Calculations on an excess nitrogen atom in a-WN (average over structural realizations, tunnelling omitted) with r²SCAN + harmonic transition-state theory (remark: not checked against measurements; a cell of the glass isn't fully settled; a saddle's energy may be too low, if the glass itself settled; one hop may have a higher saddle; leaves out a cell with no converged saddle; exchange with the host's own atoms wasn't searched, and may be easier; for H in metallic glasses such barriers are mostly above the measured ones; a learned potential made the glass; may be off by several orders of magnitude) yield a log10 of the diffusivity in m²/s (25 °C) of -53.1, a log10 of the diffusivity in m²/s (100 °C) of -43.7 and a log10 of the diffusivity in m²/s (400 °C) of -27.2.
With RPBE + harmonic transition-state theory on rescaled r²SCAN geometries and vibrations, we obtain for Cᵢ migration in trinickel aluminide (Ni₃Al) (space group #221) (remark: not checked against measurements; run without spin, though r2SCAN would give the crystal moments) a log10 of the diffusivity in m²/s (100 °C) of -41.3, a log10 of the diffusivity in m²/s (400 °C) of -25.2, a log10 of the diffusivity in m²/s (800 °C) of -17.8, an activation energy of diffusion (Arrhenius slope at 400 °C) of 2.67 eV and a log10 of the diffusion prefactor D0 in m²/s (400 °C) of -5.2.
Calculations on Fᵢ migration in iridium (Ir) (space group #225) with r²SCAN+rVV10 + harmonic transition-state theory on rescaled r²SCAN geometries and vibrations (remark: not checked against measurements; most of the impurity would be trapped at vacancies, so a measured diffusivity would be lower) yield a log10 of the diffusivity in m²/s (100 °C) of -27.1, a log10 of the diffusivity in m²/s (400 °C) of -17.7, a log10 of the diffusivity in m²/s (800 °C) of -13.3, an activation energy of diffusion (Arrhenius slope at 400 °C) of 1.57 eV and a log10 of the diffusion prefactor D0 in m²/s (400 °C) of -6.0.
Calculations on Nᵢ migration in iron (Fe) (space group #229) (FM) with RPBE + harmonic transition-state theory (remark: this method missed its lab check on diffusivities) yield a log10 of the diffusivity in m²/s (100 °C) of -17.4, a log10 of the diffusivity in m²/s (400 °C) of -12.8, a log10 of the diffusivity in m²/s (800 °C) of -10.6, an activation energy of diffusion (Arrhenius slope at 400 °C) of 0.77 eV and a log10 of the diffusion prefactor D0 in m²/s (400 °C) of -7.0.
Calculations on Sᵢ migration in titanium disilicide (TiSi₂) (space group #70) (slowest diffusion direction [100], axes ordered a ≤ b ≤ c, in the ground state S occupies the site of a kicked-out Si atom) with RPBE + harmonic transition-state theory on rescaled r²SCAN geometries and vibrations (remark: not checked against measurements; most of the impurity would be trapped at vacancies, so a measured diffusivity would be lower) yield a log10 of the diffusivity in m²/s (100 °C) of -21.6, a log10 of the diffusivity in m²/s (400 °C) of -15.0, a log10 of the diffusivity in m²/s (800 °C) of -11.9, an activation energy of diffusion (Arrhenius slope at 400 °C) of 1.10 eV and a log10 of the diffusion prefactor D0 in m²/s (400 °C) of -6.8.
With r²SCAN + harmonic transition-state theory, we obtain for an excess oxygen atom in a-Ru₅₀Ta₅₀ (average over structural realizations, tunnelling omitted) (remark: not checked against measurements; for H in metallic glasses such barriers are mostly above the measured ones; a learned potential made the glass; may be off by several orders of magnitude) a log10 of the diffusivity in m²/s (25 °C) of -35.8, a log10 of the diffusivity in m²/s (100 °C) of -29.9 and a log10 of the diffusivity in m²/s (400 °C) of -19.5.
With RPBE + harmonic transition-state theory, we obtain for H migration by the interstitial mechanism in Co (space group P63/mmc) (ferromagnetic, no tunneling, in the fastest direction, nearly isotropic) (remark: this method missed its lab check on activation energies) a log10 of the diffusivity in m²/s (100 °C) of -13.8, a log10 of the diffusivity in m²/s (400 °C) of -10.4, a log10 of the diffusivity in m²/s (800 °C) of -8.8, an activation energy of diffusion (Arrhenius slope at 400 °C) of 0.57 eV and a log10 of the diffusion prefactor D0 in m²/s (400 °C) of -6.1.
Calculations on Pᵢ migration in nickel monosilicide (NiSi) (space group #62) (at rest P takes a site of Ni and pushes that atom out, in the slowest direction, along [001]) with RPBE + harmonic transition-state theory on rescaled r²SCAN geometries and vibrations (remark: not checked against measurements; one saddle of the network is mostly a move of host atoms, with an assumed prefactor; most of the impurity would be trapped at vacancies, so a measured diffusivity would be lower; reaching this path from the most stable site may cost more) yield a log10 of the diffusivity in m²/s (100 °C) of -28.0, a log10 of the diffusivity in m²/s (400 °C) of -18.3, a log10 of the diffusivity in m²/s (800 °C) of -13.9, an activation energy of diffusion (Arrhenius slope at 400 °C) of 1.59 eV and a log10 of the diffusion prefactor D0 in m²/s (400 °C) of -6.4.
With PBEsol + harmonic transition-state theory on rescaled r²SCAN geometries and vibrations, we obtain for Clᵢ migration in ruthenium monosilicide (RuSi) (space group #221) (remark: not checked against measurements; the small cell strains the interstitial, raising its energy; the small cell strains the saddle, raising its energy; most of the impurity would be trapped at vacancies, so a measured diffusivity would be lower) a log10 of the diffusivity in m²/s (100 °C) of -14.2, a log10 of the diffusivity in m²/s (400 °C) of -10.8, a log10 of the diffusivity in m²/s (800 °C) of -9.3, an activation energy of diffusion (Arrhenius slope at 400 °C) of 0.56 eV and a log10 of the diffusion prefactor D0 in m²/s (400 °C) of -6.6.
Calculations on Clᵢ migration in AlIr (space group #221) with PBEsol + harmonic transition-state theory on rescaled r²SCAN geometries and vibrations (remark: not checked against measurements; the real crystal is probably full of vacancies, unlike this ideal one; the small cell strains the interstitial, raising its energy; the small cell strains the saddle, raising its energy; most of the impurity would be trapped at vacancies, so a measured diffusivity would be lower) yield a log10 of the diffusivity in m²/s (100 °C) of -14.8, a log10 of the diffusivity in m²/s (400 °C) of -11.3, a log10 of the diffusivity in m²/s (800 °C) of -9.6, an activation energy of diffusion (Arrhenius slope at 400 °C) of 0.59 eV and a log10 of the diffusion prefactor D0 in m²/s (400 °C) of -6.8.
With r²SCAN + harmonic transition-state theory, we obtain for S migration by the interstitial mechanism in NiAl (space group Pm-3m) (remark: not checked against measurements; the small cell strains the saddle, raising its energy; most of the impurity would be trapped at vacancies, so a measured diffusivity would be lower) a log10 of the diffusivity in m²/s (100 °C) of -12.8, a log10 of the diffusivity in m²/s (400 °C) of -10.3, a log10 of the diffusivity in m²/s (800 °C) of -9.2, an activation energy of diffusion (Arrhenius slope at 400 °C) of 0.41 eV and a log10 of the diffusion prefactor D0 in m²/s (400 °C) of -7.3.
Calculations on H migration by the interstitial mechanism in WC (space group P-6m2) (no tunneling, in the slowest direction, within the (001) plane) with r²SCAN+rVV10 + harmonic transition-state theory on rescaled r²SCAN geometries and vibrations (remark: not checked against measurements) yield a log10 of the diffusivity in m²/s (100 °C) of -25.8, a log10 of the diffusivity in m²/s (400 °C) of -16.9, a log10 of the diffusivity in m²/s (800 °C) of -12.8, an activation energy of diffusion (Arrhenius slope at 400 °C) of 1.48 eV and a log10 of the diffusion prefactor D0 in m²/s (400 °C) of -5.8.
With r²SCAN + harmonic transition-state theory, we obtain for Hᵢ migration in aluminum (Al) (space group #225) (without tunneling correction) (remark: this method missed its lab check on activation energies) a log10 of the diffusivity in m²/s (100 °C) of -9.1, a log10 of the diffusivity in m²/s (400 °C) of -7.9, a log10 of the diffusivity in m²/s (800 °C) of -7.4, an activation energy of diffusion (Arrhenius slope at 400 °C) of 0.19 eV and a log10 of the diffusion prefactor D0 in m²/s (400 °C) of -6.5.
With RPBE + harmonic transition-state theory on rescaled r²SCAN geometries and vibrations, we obtain for Oᵢ migration in AlMo₃ (space group #223) (remark: not checked against measurements) a log10 of the diffusivity in m²/s (100 °C) of -11.7, a log10 of the diffusivity in m²/s (400 °C) of -9.3, a log10 of the diffusivity in m²/s (800 °C) of -8.4, an activation energy of diffusion (Arrhenius slope at 400 °C) of 0.37 eV and a log10 of the diffusion prefactor D0 in m²/s (400 °C) of -6.6.
With PBEsol + harmonic transition-state theory on rescaled r²SCAN geometries and vibrations, we obtain for Fᵢ migration in titanium aluminide (TiAl) (space group #123) (slowest diffusion direction, parallel to the (001) plane) (remark: not checked against measurements; run without spin, though r2SCAN would give the crystal moments) a log10 of the diffusivity in m²/s (100 °C) of -15.3, a log10 of the diffusivity in m²/s (400 °C) of -11.4, a log10 of the diffusivity in m²/s (800 °C) of -9.6, an activation energy of diffusion (Arrhenius slope at 400 °C) of 0.65 eV and a log10 of the diffusion prefactor D0 in m²/s (400 °C) of -6.5.
With r²SCAN+rVV10 + harmonic transition-state theory on rescaled r²SCAN geometries and vibrations, we obtain for C migration by the interstitial mechanism in Nb (space group Im-3m) (remark: the same calculation in r2SCAN missed its lab check on diffusivities) a log10 of the diffusivity in m²/s (100 °C) of -25.2, a log10 of the diffusivity in m²/s (400 °C) of -16.9, a log10 of the diffusivity in m²/s (800 °C) of -13.1, an activation energy of diffusion (Arrhenius slope at 400 °C) of 1.38 eV and a log10 of the diffusion prefactor D0 in m²/s (400 °C) of -6.6.